| formula | space group | theory | volume [Å³/atom] |
|---|---|---|---|
| tetragonal Nb$_{2}$CoCu | I4/mmm, No. 139 | HSE06 | 14 |